compound	space group	case	functional	remark	result
KV3Sb5	P6/mmm, No. 191	-	HSE06	-	average DOS within approximately ±0.4 eV of the Fermi level 0.457 states/eV per atom
Ni6AgCu	P-1, No. 2	-	HSE06	-	average DOS within approximately ±0.4 eV of the Fermi level 0.261 states/eV per atom; spin polarisation near the Fermi level -19.77 %; maximum site-projected spin moment 0.977 Bohr magnetons
B2 VRu	Pm-3m	-	r²SCAN+SOC	-	average DOS within approximately ±0.4 eV of the Fermi level 1.576 states/eV per atom
BaAuAl6	P4/mmm	neutral Al vacancy (9-fold site), 32-atom cell	MS1	-	average DOS within approximately ±0.4 eV of the Fermi level 0.278 states/eV per atom
rock-salt InTe	-	Fe_In center, 1 in 16	r2SCAN	doubtful: the run may have ended in a false, metastable or unconverged electronic or spin state	average DOS within approximately ±0.4 eV of the Fermi level 0.454 states/eV per atom; spin polarisation near the Fermi level -13.21 %; total magnetic moment per cell 3.146 Bohr magnetons; maximum site-projected spin moment 3.407 Bohr magnetons
NiPtSi2	Pmn21, No. 31	-	HSE06	-	average DOS within approximately ±0.4 eV of the Fermi level 0.223 states/eV per atom; VRH shear modulus G 81.72 GPa; polycrystalline Young's modulus (Hill) 214.1 GPa; Hill-averaged Poisson ratio 0.310; longitudinal acoustic velocity (polycrystalline average) 5.572 km/s; polycrystalline shear wave velocity 2.924 km/s
HfVO4	I41md, No. 109	-	LDA	-	average DOS within approximately ±0.4 eV of the Fermi level 0.397 states/eV per atom; spin polarisation near the Fermi level 82.66 %; maximum site-projected spin moment 0.776 Bohr magnetons
Rh2AgAuP4O16	C2/m, No. 12	-	BEEF-vdW	-	average DOS within approximately ±0.4 eV of the Fermi level 0.479 states/eV per atom; maximum site-projected spin moment 0.001 Bohr magnetons
ordered Mn2FeGe0.5Si0.5	P-4m2, No. 115	-	r²SCAN+rVV10	-	average DOS within approximately ±0.4 eV of the Fermi level 0.651 states/eV per atom; spin polarisation near the Fermi level -1.22 %; maximum site-projected spin moment 3.339 Bohr magnetons
ScRhCuSi2	I-4m2, No. 119	Si_Cu[0] center, 25-atom cell	r²SCAN+rVV10	-	average DOS within approximately ±0.4 eV of the Fermi level 0.466 states/eV per atom
YPt6B2	P-31m, No. 162	Ga_B center, 1 in 6	r²SCAN+SOC	-	average DOS within approximately ±0.4 eV of the Fermi level 0.302 states/eV per atom
MgScAu4Zn2	R-3m, No. 166	-	HSE06	-	average DOS within approximately ±0.4 eV of the Fermi level 0.267 states/eV per atom